Calculations on the reaction PhPO3H2 → C6H6O3P* + H* (by C-H scission; PhPO3H2 = phenylphosphonic acid) on bare Mo(110) (1.12 nm² cell, gas at 10 Pa) with transition-state theory on r2SCAN+rVV10 (remark: this method missed its lab check on sticking probabilities; with estimated vibrations) yield a log10 of the prefactor of the reaction from the adsorbed state in s⁻¹ (250 °C) of 13.0 and a log10 of the rate constant of the reaction from the adsorbed state in s⁻¹ (250 °C) of 5.2.

Calculations on a Si atom (bonded to H and 3 C) of intact adsorbed SiHMe3 on TiN(100) (clean surface) (coverage = 0.86/nm2) with RPBE ΔSCF on r2SCAN+rVV10 geometries (remark: not checked against measurements; the hole is probably overscreened in this small cell) yield a core-level Si 2p3/2 binding-energy shift (relative to Si bonded to H and 3 C in gaseous SiHMe3, after adding the adsorbate-free surface's work function) of -1.32 eV.

With hybrid DFT (HSE06), we obtain for substitutional fluorine on the antimony site in zinc blende InSb (remark: a charge may not be stable; this method missed its lab check) a highest stable charge of 2 e and a lowest stable charge of 0.00 e.

With ωB97M-V/SMD//B3LYP-D4 with no outer waters, we obtain for the aqueous conversion of [Ru(C5H10NO2S)(H2O)3]²⁺ (octahedral, doublet, ligand bound by 1 amine N, 1 carboxyl O and 1 thioether S) to [Ru(C5H11NO2S)(OH)(H2O)3]²⁺ (octahedral, doublet, ligand bound by 1 amine N and 1 thioether S, protonated at carboxyl O) (balanced by liquid water; ligand, in any protonation state: L-methioninate) (remark: not checked against measurements) a standard Gibbs energy change at 25 °C of 30.4 kJ/mol.

Calculations on the reaction Si-O + NH3 → Si-NH2 + H-O of one molecule with one Si-O bond in amorphous Si2N2O (at one 1.63 Å bond picked for a low transition state, with the attacked Si bonded to 3 O and 1 N, and the leaving O to 2 Si at an angle of 122° to the bond) with PBE0-D3(BJ) on r2SCAN+rVV10 geometries (remark: not checked against measurements; a learned potential made the glass) yield an energy of the molecule beside the bond before it reacts (relative to the free gas and the empty glass) of -1.03 eV.

With scalar-relativistic r2SCAN, we obtain for a single gas-phase pair of neutral Kr and Hf atoms (lowest-energy spin-unrestricted solution found) a net number of unpaired spins (0.35 Å apart) of 0.00, a net number of unpaired spins (0.4 Å apart) of 0.00, a net number of unpaired spins (0.45 Å apart) of 2, a net number of unpaired spins (0.5 Å apart) of 0.00, a net number of unpaired spins (0.6 Å apart) of 0.00 and a net number of unpaired spins (0.7 Å apart) of 0.00.

Calculations on the reaction O-SiMe3* + O3 → O-SiMe2(OOOMe)* (oxidant's insertion; following O-H* + SiMe3(NMe2) → O-SiMe3* + HNMe2; the grafted Si is bonded to one O of the surface) on α-cristobalite SiO2(101) with 4.9 single silanols per nm² (1.63 nm² cell) with transition-state theory on r2SCAN+rVV10 (remark: not checked against measurements; one determinant describes ozone poorly) yield a log10 of the rate of crossing the barrier in s⁻¹ (from the gas at 1 Torr, per free site, 100 °C) of -7.9, a log10 of the rate of crossing the barrier in s⁻¹ (from the gas at 1 Torr, per free site, 200 °C) of -5.9, a log10 of the rate of crossing the barrier in s⁻¹ (from the gas at 1 Torr, per free site, 300 °C) of -4.6, a log10 of the rate of crossing the barrier in s⁻¹ (from the gas at 1 Torr, per free site, 400 °C) of -3.7, a log10 of the rate constant of crossing the barrier in s⁻¹ (from the adsorbed state, 100 °C) of -2.1 and a log10 of the rate constant of crossing the barrier in s⁻¹ (from the adsorbed state, 200 °C) of 0.7.

With RPBE on r2SCAN geometries, we obtain for platinum diffusion by exchange with a vacancy in Ti2N [P42/mnm] (replacing titanium, with a titanium-site vacancy as its partner) (remark: the same calculation in r2SCAN missed its lab check) an activation energy of diffusion at a fixed vacancy concentration of 1.50 eV.

Calculations on the gas-phase reaction [Nb(OEt)5]2 → 2 Nb(OEt)5 with ωB97M-V//PBE0-D3(BJ) (remark: not checked against measurements) yield a dissociation enthalpy at 298 K of 157.2 kJ/mol, a Gibbs energy of reaction at 298 K and 1 bar of 81 kJ/mol, a Gibbs energy of reaction at 500 K and 1 bar of 31 kJ/mol and a Gibbs energy of reaction at 700 K and 1 bar of -18 kJ/mol.

Calculations on a single gas-phase pair of neutral S and Sr atoms (lowest-energy electronic solution found, classical scattering integral over the repulsive part of the pair potential, energy as E_CM) with scalar-relativistic Hartree-Fock (remark: not checked against measurements) yield a momentum-transfer cross section (at 100 eV) of 4.19 Å², a momentum-transfer cross section (at 300 eV) of 2.44 Å², a momentum-transfer cross section (at 1000 eV) of 1.15 Å² and a momentum-transfer cross section (at 3000 eV) of 0.544 Å².

Calculations on gaseous SF2Br (name: bromodifluorosulfur) with ωB97M-V without VV10//ωB97X-D3(BJ) (remark: not checked against measurements) yield a mean static electronic polarizability of 7.23 Å³.

With ωB97M-V//ωB97X-D3(BJ), we obtain for the gas-phase dissociation AsH2(NEtMe) → AsH2 + NEtMe (remark: not checked against measurements) a bond dissociation energy at 0 K of 2.20 eV.

With ωB97X-D3(BJ), we obtain for the gas-phase reaction MoO2Br2 + Si(OH)3(Si(OH)3) → Mo(OSi(OH)3)2Br2 (second reactant: a molecular model of an oxygen vacancy, which is an Si-Si bond; surface modeled: silica) a Hirshfeld charge on the Mo in the first reactant of 0.83 e, a Si-Si distance (reacting bond in the second reactant) of 2.32 Å, a Si-Si Mayer bond order (reacting bond in the second reactant) of 0.88 and a Hirshfeld charge on the Si at the reaction site in the second reactant of 0.42 e.

Calculations on the gas-phase dissociation SnMe3(NHMe)⁺ → SnMe3⁺ + NHMe with ωB97M-V//ωB97X-D3(BJ) (remark: not checked against measurements) yield a dissociation energy at 0 K of 1.82 eV.

With RPBE//r2SCAN+rVV10, we obtain for the reaction Cl* + H* → HCl(g) (recombinative desorption) at neighbouring atoms of two dimers in one row (Si-Cl and Si-H) on otherwise clean Ge(001)-2×1, with its top layer of Si (2.56 nm² cell) (remark: not checked against measurements; a state with two lone dangling bonds may have a lower, spin-polarized form) a reaction energy (to the separated products) of 1.99 eV, a reaction energy (to the adsorbed products, before desorption) of 1.95 eV and a desorption energy of the gaseous product of 0.04 eV.

With HSE06 on r2SCAN geometries, we obtain for a Ga atom (bonded to 4 O; 3.92 Å from the defect) at an O vacancy holding one H (charge -1; as H on metal; the missing O was bonded to 1 Ga and 3 Zn; nearest metals Zn at 2.0 Å, Ga at 2.2 Å, Zn at 2.5 Å, Zn at 2.5 Å and Zn at 2.7 Å) in a-InGaZnO4 at a low density of 5.53 g/cm³ (remark: such values missed their lab check; a learned potential made the glass; it may ionize in a larger cell; metals trap two of the electrons, and in HSE06 such forms are almost never as stable as charge +1) a quadrupole coupling C_Q of ⁷¹Ga of -15.1 MHz.